| compound | system | theory | remark | mixing energy relative to isostructural GeCrTe₃ and GeWTe₃ sheets [meV per atom] |
|---|---|---|---|---|
| Ge₂CrWTe₆ | two-dimensional structure | revPBE | doubtful: it includes the strain energy of another functional's geometry | -12.66 |